Simulation summary

When a Si dangling-bond center (•Si≡N3) with its Si replaced by Sb near the interface between SiO<sub>2</sub> and the underlying Si<sub>3</sub>N<sub>4</sub> (depth in a-Si<sub>3</sub>N<sub>4</sub> = 2.0 Å, relative to interface 1) is calculated with HSE06 hybrid DFT (remark: one site in one model; the defect moves or rebonds away from this site), the net spin moment (charge state -2) is 0.00 μB, the length of the Sb atom's shortest bond, to N (charge state -2) is 2.043 Å and the intrinsic atomic orbital (IAO) charge of the Sb atom (charge state -2) is 0.94 e.
We ran ωB97X-D3(BJ) on the encounter complex of RhCl3 and SiCl2 preceding the gas-phase insertion that yields Rh(SiCl3)Cl2 (singlet) and found that its Rh-Cl distance (additional bond between the two reactants) is 2.47 Å, its Rh-Cl Mayer bond order (additional bond between the two reactants) is 0.45 and its total Hirshfeld charge on the first reactant's atoms is -0.08 e.
When Sc-doped monoclinic ZrO<sub>2</sub> (P21/c) with Sc on 6.25% of cation sites and charge-compensating vacancies on 1.56% of O sites (ε<sub>xx</sub> = ε<sub>yy</sub> = +2% referred to the polar phase's (001) plane, this phase's own lowest-energy orientation, one SQS realization, Zr<sub>30</sub>Sc<sub>2</sub>O<sub>63</sub>) is calculated with r2SCAN+rVV10, the mean Born effective charge of Sc is 3.90 e, the mean Born effective charge of Zr is 5.27 e and the mean Born effective charge of O is -2.63 e.
When the reaction Sn* + F* + Si(CH3)3(OCH3)(g) → Sn(OCH3)* + SiF(CH3)3(g) at a top Sn atom (originally bonded to 5 O and 1 F) on fluorinated rutile SnO<sub>2</sub>(110) (9.3 F/nm²) (periodic surface cell, 1.29 nm² in area) is calculated with HSE06-D3(BJ)//r2SCAN+rVV10 (remark: not checked against measurements; a state may be metastable; sensitive to the slab's thickness), the reaction energy of the ligand's uptake is -0.34 eV.
When N occupying the oxygen site in amorphous 1:1:4 In-Ga-Zn oxide (O site originally coordinated by two Ga (1.84, 1.88 Å) and two Zn (2.02, 2.25 Å), Fermi level at the CBM, relative to ½N<sub>2</sub> and ½O<sub>2</sub>) is calculated with HSE06 hybrid DFT (remark: a learned potential made the glass; not checked against measurements, and a related check on crystals missed; one site in one model), the formation energy (charge +1) is 5.05 eV.
When a substitutional nitrogen impurity (N_O) in an amorphous oxide of In and Zn in the atomic ratio 2:1 (on a fourfold-coordinated O site with Zn (1.94, 2.03 Å) and In (2.19, 2.20 Å) neighbors in the defect-free host) is calculated with HISS (remark: a learned potential made the glass; not checked against measurements, and a related check on crystals missed; a single hole may be bound too weakly; one site in one model), the effective correlation energy U is 0.17 eV.
We ran r2SCAN meta-GGA on a Ni interstitial (Ni<sub>i</sub>) in anatase (titania) and found that its Bader charge of the Ni atom (defect charge +4) is 1.52 e, its Bader charge of the Ni atom (defect charge +3) is 1.37 e and its Bader charge of the Ni atom (defect charge +1) is 0.85 e.
When the reaction O(g) → O(surface) on copper (100) surface, bare before adsorption, with 1.0 × 10¹⁴ O atoms/cm² adsorbed (periodic surface cell, 1.01 nm² in area) is calculated with rev-vdW-DF2//r2SCAN+rVV10 (remark: r2SCAN+rVV10 missed its lab check), the mean reaction energy (from zero up to this coverage) is -5.09 eV.